DFT results

When an O vacancy in amorphous In-Ga-Zn oxide (In:Ga:Zn = 3:1:1) (168-atom sample no. 8) is calculated with DD-PBE0 (remark: a learned potential made the glass; not checked against measurements), the long-range migration barrier from the deepest site (charge +2) is 1.55 eV.
We ran HSE06 ΔSCF on r2SCAN geometries on an In atom (with a share of the trapped electrons; neighbours O at 2.14, 2.14, 2.20 and 2.31 Å; nearest metal Ga at 2.78 Å; 1.9 Å from the defect) at an O vacancy (charge 0; the missing O was bonded to 1 In, 1 Ga and 1 Zn; nearest metals Ga at 1.5 Å, In at 1.9 Å, Zn at 2.2 Å, Ga at 3.3 Å and Ga at 3.4 Å) in low-density a-InGaZnO4 (ρ = 4.75 g/cm³) (remark: not checked against measurements; a learned potential made the glass) and found that its core-level In 3d binding-energy shift (relative to its element's mean in the defect-free film) is -1.09 eV.
When gaseous WH2F4 (name: tetrafluorodihydridotungsten) is calculated with binary-encounter-Bethe (BEB) theory on Hartree-Fock orbitals with an ωB97M-V threshold (remark: not checked against measurements; Hartree-Fock's electronic state may differ from DFT's), the total electron-impact ionization cross section at 12 eV is 0.000917 Å², the total electron-impact ionization cross section at 15 eV is 0.204 Å², the total electron-impact ionization cross section at 20 eV is 0.891 Å², the total electron-impact ionization cross section at 30 eV is 3.45 Å², the total electron-impact ionization cross section at 50 eV is 6.19 Å² and the total electron-impact ionization cross section at 70 eV is 7.37 Å².
We ran PBEsol on r2SCAN geometries on dissolved Ni in TaSi2 in P6222 (rich limits set by the pure elements or spontaneous vacancies, ignoring other compounds) (remark: not checked against measurements) and found that its equilibrium activation energy of diffusion as an interstitial, from its most stable site (Ta-rich) is 3.71 eV and its equilibrium activation energy of diffusion as an interstitial, from its most stable site (Si-rich) is 2.98 eV.
When Pca2_1 Hf0.5Zr0.5O2:(Y,Ti) with 12.5% Y and 6.25% Ti on the cation sublattice and 3.12% charge-compensating V_O on the O sublattice (zero external stress, random alloy modelled by one Hf13Zr13Y4Ti2O62 SQS) is calculated with LDA (remark: not checked against measurements; the polar phase is strongly distorted), the mean optical permittivity is 5.26.
When the aqueous species Au(C2O4)(H2O)2⁺ (square planar, singlet, ligand bound by 2 carboxyl O; ligand, in any protonation state: oxalate) is calculated with ωB97M-V/SMD//B3LYP-D4 with no outer waters, the intrinsic atomic orbital charge on Au is 1.54 e, the intrinsic atomic orbital charge on the oxalate ligand is -1.07 e, the mean intrinsic atomic orbital charge per water ligand is 0.26 e and the intrinsic atomic orbital charge on the most positive H is 0.471 e.
When a parallel bilayer of WSe2 in AbA BcB stacking (under a vertical pressure of 2 GPa, sites lettered from the bottom, anions in capitals) is calculated with HSE06-D3(BJ) on r2SCAN+rVV10 geometries (remark: not checked against measurements), the electrostatic potential step (vacuum above minus below) is -70.7 mV.
When the gas-phase reaction CrCp(CO)2(NO) → CrCp(CO)2 + NO is calculated with PBE0-D3(BJ) (remark: not checked against measurements), the bond dissociation enthalpy at 298 K is 240.7 kJ/mol and the reaction entropy at 298 K and 1 bar is 189 J/(mol K).
When initially adsorbate-free monoclinic HfO2(001) (restructured, HF uptake of 11.4 molecules nm⁻²) (surface unit cell of 1.05 nm²) is calculated with HSE06//r2SCAN+rVV10 (remark: a rebuilt layer, which a real surface needn't reach), the highest occupied level of the slab's upper half (relative to vacuum) is -7.98 eV and the lowest unoccupied level of the slab's upper half (relative to vacuum) is -1.85 eV.
We ran LDA on (Y,Ga):ZrO2, tetragonal P42/nmc, 3.12% Y plus 3.12% Ga cation-site substitution with compensating vacancies on 1.56% of O sites (zero external stress, random alloy modelled by one Zr30YGaO63 SQS) (remark: the same calculation in r2SCAN+rVV10 missed its lab check) and found that its mean static permittivity (at fixed strain) is 35.9, its lowest principal static permittivity (at fixed strain) is 22.0, its middle principal static permittivity (at fixed strain) is 42.2 and its highest principal static permittivity (at fixed strain) is 43.5.
When the gas-phase electron-impact dissociative ionization e + Rh(CO)2 → Rh(CO)⁺ + CO + 2e is calculated with r2SCAN-D4//ωB97X-D3(BJ) (remark: not checked against measurements), the thermochemical threshold energy at 0 K is 9.87 eV.
When gaseous MoOF4 (name: tetrafluorooxomolybdenum) is calculated with r2SCAN-D4//ωB97X-D3(BJ) (remark: not checked against measurements), the vertical ionization energy is 13.75 eV, the adiabatic ionization energy is 13.31 eV, the vertical electron affinity is 2.38 eV, the adiabatic electron affinity is 3.02 eV and the anion vertical detachment energy is 3.37 eV.
When gaseous In(OH)3 (name: trihydroxoindium) is calculated with binary-encounter-Bethe (BEB) theory on Hartree-Fock orbitals with an ωB97M-V threshold (remark: not checked against measurements), the total electron-impact ionization cross section at 12 eV is 0.159 Å², the total electron-impact ionization cross section at 15 eV is 1.03 Å², the total electron-impact ionization cross section at 20 eV is 2.77 Å², the total electron-impact ionization cross section at 30 eV is 5.46 Å², the total electron-impact ionization cross section at 50 eV is 8.29 Å² and the total electron-impact ionization cross section at 70 eV is 9.31 Å².
We ran PW6B95-D3(BJ)//ωB97X-D3(BJ) on the gas-phase ligand-exchange reaction of MoO2Br2 with SiH3N(CH3)2 to form MoO2(N(CH3)2)Br and SiH3Br (remark: not checked against measurements) and found that its activation enthalpy at 298 K (from separated reactants, singlet path) is 23.3 kJ/mol.
We ran ωB97M-V//ωB97X-D3(BJ) on gaseous Mo(CO)2(NH3) (name: amminedicarbonylmolybdenum) (remark: a ground state's spin is unsure) and found that its change in the cation's energy on relaxing from the neutral's geometry is -0.45 eV and its change in the anion's energy on relaxing from the neutral's geometry is -0.04 eV.
We ran TASK on an O vacancy near the interface of SiO2 on Si3N4 (0.2 Å into the amorphous Si3N4 from interface 1) (remark: one site in one model; shallow levels aren't counted; the carrier is trapped on other atoms nearby) and found that its stable charge with the Fermi level at the VBM of amorphous Si3N4 is 0.00 e and its stable charge with the Fermi level at the CBM of amorphous Si3N4 is -1 e.
We ran PBEsol on Co grown pseudomorphically on Rh(110) (remark: the same calculation in r2SCAN+rVV10 missed its lab check on wetting; two layers have merged into one denser, buckled layer) and found that its energy per atom to add monolayer 3 from the unstrained bulk metal is -0.13 eV.
When the (100) face of titanium monosilicide (TiSi) in Pnma (outer planes as cut: Ti/Si/Si/Ti at depths of 0.0/0.9/1.4/2.3 Å, axes: 6.5 × 3.6 × 5.0 Å) is calculated with r2SCAN+rVV10//rev-vdW-DF2 (remark: not checked against measurements), the work function is 3.00 eV.
When an O interstitial defect (O_i) in trimolybdenum silicide (Mo3Si) in Pm-3n (H2O/H2 atmosphere at 1 bar per gas, in the absence of compound formation) is calculated with RPBE on rescaled r2SCAN geometries (remark: not checked against measurements), the log10 of the solubility in O atoms per host atom (100 °C) is -44.7, the log10 of the solubility in O atoms per host atom (400 °C) is -25.6 and the log10 of the solubility in O atoms per host atom (800 °C) is -16.6.
We ran scalar-relativistic CCSD(T) on a neutral V atom interacting with a neutral Ga atom in vacuum (lowest state found, E(AB) − E(A) − E(B)) (remark: not checked against measurements) and found that its interaction energy (0.25 Å apart) is 7735.0 eV, its interaction energy (0.3 Å apart) is 5010.1 eV, its interaction energy (0.35 Å apart) is 3432.5 eV, its interaction energy (0.4 Å apart) is 2447.3 eV, its interaction energy (0.45 Å apart) is 1701.4 eV and its interaction energy (0.5 Å apart) is 1200.4 eV.
We ran HSE06 on r2SCAN+rVV10 geometries on TiO2 (anatase, 16 f.u.) with 2 of the Ti sites occupied by Nd and 1 of the O sites vacant (most stable configuration found, fully relaxed cell, P1 symmetry) (remark: not checked against measurements; 4f levels left out) and found that its computed band gap is 3.68 eV.
When a dangling bond on an N atom bonded to three Ga, near Si3N4/polar-GaN interfaces (0.8 Å into the GaN from interface 2, the N face, (000-1), of GaN against Si3N4, total charge 0, reaction: N-H + H′2 → N-H′ + HH′) is calculated with r2SCAN+rVV10 + transition-state theory with a kT/h prefactor (remark: one path at one site in one model; an end point may not be fully relaxed; more than one step, with one saddle converged; not checked against measurements), the log10 of the zero-point-corrected reverse rate per second (at 125 °C) is 5.0 and the log10 of the zero-point-corrected reverse rate per second (at 400 °C) is 8.4.
We ran CCSD(T)//PBE0-D3(BJ) on the gas-phase reaction SBr → S + Br (remark: not checked against measurements) and found that its bond dissociation enthalpy at 298 K is 229.8 kJ/mol.
We ran r2SCAN with HSE06 band edges on a Cu interstitial defect (Cu_i) in lead zirconate titanate 50/50 (Pb2ZrTiO6) in R3m (remark: a lower state may be missing; less sure for a partly filled d or f shell; the host's gap is unsure) and found that its transition level above valence band (+3/+2) is 0.86 eV, its transition level below conduction band (+3/+2) is 3.02 eV, its transition level above valence band (+2/+1) is 1.87 eV and its transition level below conduction band (+2/+1) is 2.01 eV.
When As at the Ga position (As_Ga) in wurtzite gallium mononitride (charge +1, spin 1/2, about C3v symmetry, nucleus: Ga with 4 N at 1.93 to 1.99 Å, 5.17 Å from the atom with the most spin, mean of 3 alike) is calculated with DD-PBE0 on HSE06 geometries (remark: this charge is never the stable one; the isotropic part lacks core polarization), the isotropic ⁶⁹Ga hyperfine coupling a is 31.4 MHz and the axial ⁶⁹Ga hyperfine coupling b (A∥ = a + 2b) is 3.64 MHz.
When antipolar orthorhombic Pbca Hf0.5Zr0.5O2 with a gadolinium cation fraction of 12.5% and a compensating oxygen-vacancy concentration of 3.12% of O sites (zero external stress, random alloy modelled by one Hf14Zr14Gd4O62 SQS) is calculated with r2SCAN+rVV10, the volume per cation site is 34.30 Å³.
When polar orthorhombic (Pca21) ZrO2 ((111) film at +3% biaxial strain, lowest unconstrained path found for polarization reversal in 32 formula units) is calculated with HSE06 on r2SCAN+rVV10 geometries, the computed band gap (at the transition state) is 5.73 eV.
We ran rev-vdW-DF2//r2SCAN+rVV10 on the reaction [C2H5O]* + MoOCl4 → Cl* + [C2H5O]MoOCl3 at a full inhibitor layer of ethanol (bound by EtOH + OH* → C2H5O* + H2O; 5.4 per nm²) on a-Al2O3 slab with 7.2 surface OH per nm² (1.11 nm² surface unit cell) (remark: not checked against measurements; from a constrained structure, not a true saddle; one patch of a glass that a learned potential made; the slab has a lower form) and found that its transition-state energy (relative to the separated reactants) is 0.03 eV and its activation barrier (from the adsorbed state) is 0.52 eV.
When the gas-phase ion-pair formation e⁻ + Zn(SiMe3)2 → Zn(SiMe3)⁺ + SiMe3⁻ + e⁻ is calculated with B2GP-PLYP-D3(BJ)//ωB97X-D3(BJ) (remark: not checked against measurements), the thermochemical threshold energy at 0 K is 7.76 eV.
When a Ga atom (bonded to 4 O; to 5 O without the defect; 2.65 Å from the defect) at an O vacancy holding one H (charge -1; as H on metal; the missing O was bonded to 3 In and 1 Ga; nearest metals Ga at 1.7 Å, In at 1.8 Å, In at 2.5 Å, Ga at 3.6 Å and Ga at 3.7 Å) in amorphous In-Ga mixed oxide with a molar In-to-Ga ratio of 1:1 is calculated with r2SCAN (remark: not checked against measurements; a learned potential made the glass; metals trap two of the electrons, and in HSE06 such forms are almost never as stable as charge +1; without the cell's charged background, about 0.2 eV higher per unit of positive charge; with the core hole its sign may differ), the initial-state Ga 1s binding-energy shift (relative to its element's mean in the defect-free film) is 0.24 eV and the initial-state Ga 1s binding-energy shift (relative to the same atom without the defect) is 0.28 eV.
When an O atom (in C2H3O; bonded to C, and to 3 Ta of the surface) of reacted acetic acid (split into C2H3O (on Ta) and OH (on Ta)) on bare Ta(110) (coverage 0.81 per nm²) is calculated with r2SCAN+rVV10 (remark: other products may be lower), the bond length O-C is 1.47 Å, the shortest bond length O-Ta (to the surface) is 2.14 Å, the longest bond length O-Ta (to the surface) is 2.31 Å and the height above the adsorbate-free surface's top heavy atom is 1.3 Å.
We ran r2SCAN on a free-standing (001) nanofilm (thickness 0.84 nm) of nickel monosilicide (NiSi) in Pnma (12-atomic-layer slab, Si-terminated on both sides, unrelaxed spacing of 0.59 Å to the subsurface Ni layer, ordered H adlayer of 5.9 atoms/nm² on the top surface) and found that its height of H above the film's highest atom is 1.43 Å and its shortest distance from adsorbed H to Si is 1.50 Å.